PBE0-D3(BJ)/SMD//B3LYP-D4 run on Si–N bond rupture upon H3PO4 attack on the silicon nitride model compound Si(NH2)3-NHSi(OH)3 in aqueous media, associative attack at 1 molar etchant, with 3 more water molecules included explicitly (remark: this method missed its lab check) finished: Gibbs free energy of the fourth transition state (Si-N bond cleavage) relative to the separated reactants at 25 °C = -39.6 kJ mol⁻¹, G_rel of the product complex (25 °C, reference: infinitely separated reactants) = -58.8 kJ mol⁻¹
ωB97M-V/SMD//B3LYP-D4 run on TS1 for H2SO4-assisted Si–N hydrolysis of SiF3-N(SiH3)2 (Si3N4 cluster model) in water, 3 further explicit waters, etchant at 1 mol/L, its parts already together, associative path; at this point: Si-O forms and H transfer finished: Wiberg bond index of the Si–N bond to the leaving group = 0.81, IAO charge on the central Si atom = 2.01 e, partial charge on the leaving nitrogen from intrinsic atomic orbital analysis = -1.35 e, Wiberg bond index of the forming Si–O bond = 0.19